When a defect pair of indium at the gallium position and a nitrogen self-interstitial in wurtzite GaN in P63mc, No. 186 (net spin 2 μB at charge +1 and 1 μB at charge 0, in a metastable form at charge 0) is calculated with HSE06 (remark: the pair isn't bound at some charges; such values missed their lab check), the emission width at 0 K (hole capture at charge 0) is 0.46 eV.
We ran r2SCAN on nickel at the boron position in c-BAs (net spin 2 μB at charge -1 and 1 μB at charge -2) (remark: such values missed their lab check) and found that its emission width at 0 K (hole capture at charge -2) is 0.13 eV.